DFT results

optB88-vdW//rev-vdW-DF2 predicts that the reaction dmap* → CH3N(CH3)CH2C(CH3)O* + H* on Al/Ni-terminated NiAl(110) precovered with 2.4 dmap per nm² (1.64 nm² cell, dmap: 1-dimethylamino-2-propoxide) (remark: the same calculation in rev-vdW-DF2 missed its lab check on clean surfaces' barriers; the layer rearranges into a higher form than its reference, and a lower one may exist; the layer has a lower arrangement that the search missed) has an energy barrier for the surface reaction from the adsorbed initial state of 1.09 eV.